{"compound": "H2S-covered zinc-blende ZnS(110) (one H2S per top Zn), a third of them dissociated into SH and H", "system": "etch step *Zn + *SH + HF(g) + H2O(g) → *Zn-F + H2O(g) + H2S(g) (HF turning SH into H2S, with H2O as the proton's relay), 1.22 nm^2 surface supercell", "method": "RPBE//r2SCAN+rVV10", "remark": "not checked against measurements; the product is barely a minimum; the reference surface relaxed to a lower form", "reaction energy (from the separated reactants to the adsorbed products, before desorption) [eV]": 0.72}
{"compound": "near-interface Si dangling-bond defect backed by one Si and two O in SiO2 on Si(001) (model 2)", "system": "0.9 Å into the amorphous SiO2 from interface 1, total charge 0, reaction: Si-H + NH3 → Si-NH2 + H2", "method": "DFT-HSE06", "remark": "one path at one site in one model; not checked against measurements", "energy of the initial state relative to the neutral passivated site alone and NH3 in the gas [eV]": 0.00, "energy of the transition state relative to the neutral passivated site alone and NH3 in the gas [eV]": 1.31, "energy of the final state relative to the neutral passivated site alone and NH3 in the gas [eV]": 0.51}
{"compound": "amorphous In-Ga-Zn oxide (In:Ga:Zn = 3:2:1)", "system": "Ga atom (bonded to 5 O; 3.10 Å from the defect) at an O vacancy holding two H (charge 0; as two H on metals; the missing O was bonded to 1 In, 1 Ga and 1 Zn; nearest metals Ga at 1.8 Å, Zn at 1.9 Å, In at 2.2 Å, Ga at 3.2 Å and Ga at 3.5 Å)", "method": "DFT-r2SCAN", "remark": "not checked against measurements; a learned potential made the glass; with the core hole its sign may differ", "initial-state Ga 1s binding-energy shift (relative to its element's mean in the defect-free film) [eV]": 0.06, "initial-state Ga 1s binding-energy shift (relative to the same atom without the defect) [eV]": -0.01}
{"compound": "the third transition state in the aqueous oxidation of the Si-Si bond of SiH2(SiH3)-SiH3 (a cluster model of silicon) by HO2⁻", "system": "no further explicit waters, etchant at 1 mol/L, multistep oxidation; at this point: Si-O forms, Si-Si breaks and O-O breaks", "method": "B3LYP-D4/C-PCM", "Si-Si distance (bond to the leaving group) [Å]": 2.484, "magnitude of the imaginary frequency [cm-1]": 446}
{"compound": "wurtzite GaN", "system": "defect pair of Li at the Ga position and Ge at the Ga position, charge +1, spin 1, about C1 symmetry, nucleus: Ga with 4 N at 1.92 to 1.95 Å, 3.88 Å from the atom with the most spin", "method": "r2SCAN on HSE06 geometries", "quadrupole coupling eQVzz/h of ⁶⁹Ga [MHz]": 11.4, "net spin on the atom (in its Voronoi cell) [electrons]": -0.007}
{"compound": "diamond cubic Si", "system": "defect pair of a S substitutional and a Ga substitutional, charge 0, spin 1/2, about C3v symmetry, nucleus: Si with 4 Si at 2.36 Å, 4.5 Å from the atom with the most spin, mean of 3 alike", "method": "DFT-HSE06", "remark": "probably depends on the cell's size; the isotropic part lacks core polarization", "principal ²⁹Si hyperfine value (smallest in size) [MHz]": -8.23, "principal ²⁹Si hyperfine value (middle in size) [MHz]": -8.38, "principal ²⁹Si hyperfine value (largest in size) [MHz]": -8.45}
{"compound": "HfZrO4", "space_group": "Pc", "system": "F on O's site next to interstitial H, on the O site with 1 Hf + 2 Zr neighbours at a mean 2.11 Å, net spin 0 μB at charge 0 and 1 μB at charge -1", "method": "DD-r2SCAN", "remark": "one charge is never the lowest (negative U); the host also self-traps holes; such values missed their lab check", "vertical emission energy if radiative (hole capture at charge -1) [eV]": 4.62}
{"compound": "wurtzite BeO", "space_group": "P63mc", "system": "B on Be's site next to interstitial H, charge -2, atom: Be with 3 O at 1.56 to 1.71 Å, 1 B at 1.85 Å and 1 Be at 2.09 Å, 1.9 Å from the defect", "method": "r2SCAN ΔSCF", "remark": "such values missed their lab check, which had only other elements; functionals differ on Be's initial-state shifts", "initial-state part of the Be 1s shift (relative to the perfect crystal) [eV]": -2.83, "final-state (screening) part of the Be 1s shift (relative to the perfect crystal) [eV]": -0.45}
{"compound": "β-ZrF4(100) with one added ZrF4 unit", "system": "ligand transfer F* + AlCl(CH3)2 → Cl* + AlF(CH3)2, which hands Cl to the added Zr atom (originally bonded to 6 F; already with 1 Cl in place of as many F), 1.54 nm² cell", "method": "r2SCAN+rVV10", "zero-point correction to the activation barrier (from the adsorbed state) [eV]": -0.01, "zero-point correction to the transition-state energy (relative to the separated reactants) [eV]": 0.05, "zero-point correction to the adsorption energy before reaction [eV]": 0.06, "zero-point correction to the reaction energy (from the separated reactants to the separated products) [eV]": 0.00}
{"compound": "amorphous indium gallium zinc oxide with an atomic ratio of In:Ga:Zn = 1:4:1", "system": "O atom (bonded to 3 Ga; 2.59 Å from the defect) at an O vacancy holding one H (charge -1; as H on metal; the missing O was bonded to 1 In and 3 Ga; nearest metals Ga at 1.8 Å, Ga at 2.0 Å, In at 2.5 Å, Ga at 2.5 Å and Ga at 3.1 Å)", "method": "LAK on r2SCAN geometries", "remark": "such values missed their lab check; a learned potential made the glass; metals trap two of the electrons, and in HSE06 such forms are almost never as stable as charge +1", "quadrupole coupling C_Q of ¹⁷O [MHz]": 4.89}
{"compound": "c-BN", "system": "defect pair of a vacancy on the N sublattice and C at the B position, charge +1, spin 1/2, about C3v symmetry, nucleus: N with 4 B at 1.52 to 1.57 Å, 4.09 Å from the atom with the most spin, mean of 3 alike", "method": "PBEsol on HSE06 geometries", "isotropic ¹⁴N hyperfine coupling a [MHz]": 3.03, "axial ¹⁴N hyperfine coupling b (A∥ = a + 2b) [MHz]": 0.96, "quadrupole coupling eQVzz/h of ¹⁴N [MHz]": 0.27, "net spin on the atom (in its Voronoi cell) [electrons]": 0.016}
{"compound": "reaction Rh(EtCp)(cod)* → Rh(cyclo[CH2CH2CHCHCH2CHCHCH])(EtCp)* + H* on Rh(111) precovered with 5.7 NH per nm²", "system": "1.57 nm² cell, cod: 1,5-cyclooctadiene", "method": "r2SCAN+rVV10//rev-vdW-DF2", "remark": "the same calculation in rev-vdW-DF2 missed its lab check on clean surfaces' barriers; the slab's lower magnetic state isn't used; it binds differently on the clean surface", "energy of the transition state less that on the clean surface, both relative to the gas [eV]": 1.00}
{"compound": "the aqueous cleavage of the Si-O bond of Si(OSiH3)(OH)2-OSiH3 (a cluster model of SiO2) by F⁻", "system": "1 further explicit water, etchant at 1 mol/L, associative path", "method": "DLPNO-CCSD(T)/CBS//B3LYP-D4 plus ωB97M-V/SMD solvation", "remark": "this method missed its lab check; the change with temperature is unreliable; with so few waters the barrier may be far off", "log10 of the Eyring rate per bond in s⁻¹ (80 °C, 1 mol/L of etchant)": 5.9}
{"compound": "amorphous indium gallium zinc oxide with an atomic ratio of In:Ga:Zn = 3:1:1", "system": "O atom (neighbours Ga at 1.85 Å (which has 5 O), Zn at 2.06 Å (5 O), In at 2.11 Å (4 O), In at 2.20 Å (6 O); 3.53 Å from the defect) at an O vacancy holding one H (charge 0; as H on metal; the missing O was bonded to 3 In; nearest metals In at 2.0 Å, In at 2.1 Å, In at 2.1 Å, Ga at 3.5 Å and In at 3.8 Å)", "method": "LAK on r2SCAN geometries", "remark": "not checked against measurements; a learned potential made the glass; it may ionize in a larger cell; this form is never the stable one in HSE06", "isotropic ¹⁷O hyperfine coupling [MHz]": -106, "principal ¹⁷O hyperfine value (smallest in size) [MHz]": -91.0, "principal ¹⁷O hyperfine value (middle in size) [MHz]": -92.0, "principal ¹⁷O hyperfine value (largest in size) [MHz]": -135}
{"compound": "hydroxylated α-cristobalite SiO2(101) (single silanols, 4.9 OH/nm²)", "system": "band of the Si-O stretch of O bonded to Ru and Si (mixed with the Si-O stretch of OH bonded to Si; one mode per cell) at the reacting site after the step O-Ru(C5H5)* + HCOOH → O-Ru(O2CH)* + CpH (earlier: RuCp2 binds at O-H and loses Cp as CpH), supercell cross-section 1.6 nm²", "method": "r2SCAN+rVV10", "remark": "not checked against measurements; the product may have lower forms", "infrared intensity (per cell, field normal to the surface) [km/mol]": 300}
{"compound": "AlP (F-43m) at a substitutional Si doping level of 3.8×10²⁰ cm⁻³ (Al-site dopant fraction x = 1.56%)", "system": "periodically doped with neutral impurities, r2SCAN cell parameters from before doping, excluding SOC", "method": "TASK on r2SCAN geometries", "remark": "not checked against measurements", "calculated band gap of the undoped host [eV]": 2.491}
{"compound": "a-HfO2 with 6.7 F/nm²", "system": "ligand transfer F* + Al(CH3)3 → CH3* + AlF(CH3)2, which hands CH3 to a top Hf atom (originally bonded to 5 F and 1 O), 1.19 nm^2 surface supercell", "method": "HSE06-D3(BJ)//r2SCAN+rVV10", "remark": "r2SCAN+rVV10 missed its lab check on barriers; a higher saddle may lie on the way; a lower path may exist; a more strongly bound state lies off this path; one patch of a glass that a learned potential made; the surface is metastable, as it has a lower form", "overall barrier (largest rise from any state to a later one, desorption included) [eV]": 1.68}
{"compound": "isolated Mo adatom on Re(0001) at an A step (square microfacet)", "method": "transition-state theory on r2SCAN+rVV10", "remark": "this method missed its lab check on barriers", "rate per path of hopping along the step's foot (25 °C) [s⁻¹]": 1.4, "rate per path of hopping along the step's foot (100 °C) [s⁻¹]": 420, "rate per path of hopping along the step's foot (250 °C) [s⁻¹]": 280000, "rate per path of hopping along the step's foot (400 °C) [s⁻¹]": 1e+07}
{"compound": "alpha-Al2O3", "system": "defect pair of Y at the Al position and C at the Al position, charge 0, spin 1/2, about C1 symmetry, nucleus: Y with 7 O at 1.98 to 2.98 Å, part of the defect, 3.19 Å from the atom with the most spin", "method": "DD-PBE0 on HSE06 geometries", "net spin on the atom (in its Voronoi cell) [electrons]": 0.006}
{"compound": "Na2Si2O5 (amorphous)", "system": "one H2O molecule", "method": "transition-state theory on PBE0-D3(BJ) on r2SCAN+rVV10 geometries", "remark": "not checked against measurements; a learned potential made the glass; may hold only below about 10^-8 Pa; for the intact gas, which may also react with the glass; uncertain by an order of magnitude or more; a real film may be far more permeable; in some cells one of the path's saddles is unconfirmed, so the barrier may be too low, or a lower path may be missing", "log10 of the permeability in mol/(m s Pa) (dilute gas, 25 °C, median over 5 cells)": -21.1}
{"compound": "near-interfacial V_O defect with one S atom added, a-SiO2 on a-InGaZnO4, model #2", "system": "depth in a-SiO2 = 0.4 Å, relative to interface 1", "method": "HISS", "remark": "one site in one model; includes a wider rearrangement of the stack; the defect moves or rebonds away from this site; not checked against measurements", "binding energy (positive if bound) relative to a free S atom (charge +2 before and after) [eV]": 3.44, "binding energy (positive if bound) relative to a free S atom (Fermi level at the VBM of amorphous InGaZnO4) [eV]": 4.91}
{"compound": "reaction Ni(iPr-amd)2* → Ni(CH3CH(CH3)NC(CH2)NCH(CH3)CH3)(iPr-amd)* + H* on Ni/Si-terminated NiSi(111) precovered with 3.9 I per nm²", "system": "1.54 nm² cell, iPr-amd: N,N'-diisopropylacetamidinate", "method": "harmonic transition-state theory on rev-vdW-DF2", "remark": "this method missed its lab check on clean surfaces' barriers; the barrier may be too high, as the path starts above the reactants' lowest state; may be too fast, as any rise to the separated fragments isn't counted", "log10 of the forward rate constant in s⁻¹ (200 °C)": -4.6, "log10 of the forward rate constant in s⁻¹ (300 °C)": -1.6, "log10 of the forward rate constant in s⁻¹ (400 °C)": 0.5, "log10 of the reaction probability per collision from the gas (300 °C, if the layer doesn't block it)": -9.0}
{"compound": "vacuum-separated Hf0.5Zr0.5O2 (100) slab containing 6 cation planes and constructed from the non-centrosymmetric orthorhombic structure (space group Pca2_1)", "system": "polar axis c, Hf and Zr in alternate planes, 1×2 cell, bare, doped with 1 Ce for Hf per 51 Å² cell, dopants in the outermost cation layer at the face with the lower vacuum level before doping", "method": "LDA on r2SCAN+rVV10 geometries", "remark": "not checked against measurements; the doped film is only metastable; includes a lasting rearrangement of the host", "solution energy (taking up fluorite CeO2 and giving off monoclinic HfO2) [eV per Ce]": -0.456, "change on doping in the vacuum-level step (face with the higher vacuum level before doping minus face with the lower vacuum level before doping) [eV]": 0.36}
{"compound": "Si27C18O45H54 model of porous organosilicate glass (SiCOH) with two methyls for every three silicon atoms", "system": "reaction Si-CH3 + HBr → Si-Br + CH4 of one molecule with one Si-CH3 bond, one bond chosen as representative, 1.84 Å long, coordination 3 O + 1 C at the attacked Si and 3 H + 1 Si at the leaving C, angles to the bond at that C 110°, 111°, 111°", "method": "PBE0-D3(BJ) on r2SCAN+rVV10 geometries", "remark": "not checked against measurements; the glass is a bond-switching model", "energy of the molecule beside the bond before it reacts (relative to the free gas and the empty glass) [eV]": -0.41}
{"compound": "hydrogen transfer to the surface (SiH3CH3* → SiH2CH3* + H*) on Si-terminated C54-TiSi2(111) with an initial I adatom density of 5.9 nm⁻²", "system": "cell cross-section 1.36 nm^2", "method": "harmonic transition-state theory on rev-vdW-DF2", "remark": "this method missed its lab check on clean surfaces' barriers; the surface itself rearranges; the layer has a lower arrangement that the search missed; the layer rearranges into a higher form than its reference, and a lower one may exist", "log10 of the backward rate constant in s⁻¹ (300 °C, per site at unit coverages)": 4.6}
{"compound": "MgO", "space_group": "Fm-3m", "system": "Ti on Mg's site next to a vacancy of Mg, charge -2, spin 1, about C2v symmetry, nucleus: O with 5 Mg at 2.02 to 2.11 Å and 1 Ti at 2.20 Å, 2.2 Å from the atom with the most spin, mean of 2 alike", "method": "PBEsol on HSE06 geometries", "isotropic ¹⁷O hyperfine coupling a [MHz]": 1.03, "axial ¹⁷O hyperfine coupling b (A∥ = a + 2b) [MHz]": 1.85, "quadrupole coupling eQVzz/h of ¹⁷O [MHz]": -0.48, "net spin on the atom (in its Voronoi cell) [electrons]": 0.061}
{"compound": "aqueous reduction reaction [Cu(C5H10NO2S)(H2O)3]⁺ + e⁻ ⟶ [Cu(C5H10NO2S)(H2O)2] + H2O", "system": "ligand, in any protonation state: L-methioninate", "method": "PBE0-D3(BJ)/SMD//B3LYP-D4 with no outer waters and a literature proton hydration energy", "remark": "the same calculation in ωB97M-V/SMD missed its lab check; the method's mean absolute error on like measurements is 0.38 V", "standard reduction potential vs SHE [V]": 0.14}
{"compound": "Au substituting for Ta in amorphous Ta40W35Si25", "system": "site-averaged", "method": "DFT-r2SCAN", "remark": "not checked against measurements; a learned potential made the glass; only 2 sites gave a value", "substitution energy (against bulk Au and bulk Ta) [eV]": 1.34}
{"compound": "rearranged form of bare β-Si3N4(0001)", "system": "one impact of a neutral 25 eV N atom, incident along the normal, aimed at a point 0.1 Å from the highest Si atom, on a line that passes 0.10 Å from Si 0.6 Å below the top and 1.66 Å from N at the top, slab at 0 K, at the moment of the greatest force on the projectile", "method": "RPBE on r2SCAN geometries", "remark": "not checked against measurements; one trajectory, not a mean", "potential energy (relative to the slab at rest and the projectile far away) [eV]": 17.50}
{"compound": "Ru", "space_group": "P63/mmc", "system": "ordered alloy with Mo on 1 of 16 Ru sites, neutral Ru15Mo cell of symmetry P-6m2, in tension along [0001], other stresses relaxed", "method": "DFT-r2SCAN", "transverse strain (along [2-1-10], at 1% tensile strain) [%]": -0.2, "transverse strain (along [2-1-10], at 2.5% tensile strain) [%]": -0.5, "transverse strain (along [2-1-10], at 5% tensile strain) [%]": -1.0, "transverse strain (along [2-1-10], at 7.5% tensile strain) [%]": -1.4, "transverse strain (along [2-1-10], at 8.8% tensile strain) [%]": -1.5, "transverse strain (along [2-1-10], at 10% tensile strain) [%]": -1.7}
{"compound": "reaction SiHCl3* → SiHCl2* + Cl* on Si-terminated IrSi(011) (axes b < a < c) precovered with 2.5 CH2CHCH2 per nm²", "system": "cell cross-section 1.57 nm^2", "method": "RPBE//rev-vdW-DF2", "remark": "the barrier may be too high, as the path starts above the reactants' lowest state; the layer rearranges into a higher form than its reference, and a lower one may exist; the saddle is mainly another motion than the bond's breaking; further bonds break past the saddle; the reactant is unbound in this method, so this means little", "activation barrier from the adsorbed reactant [eV]": 1.26}
{"compound": "Cu(111) with no preadsorbed species", "system": "band of the bend of CH bonded to two C and Ru (the 5th highest in wavenumber of 6 such; 2 modes per cell) at the reacting site after the step RuCp2 → Ru(C5H5)* + C5H5*, supercell cross-section 0.9 nm²", "method": "DFT-PBEsol", "remark": "not checked against measurements; the product may have lower forms", "infrared intensity (per cell, field normal to the surface) [km/mol]": 0.1}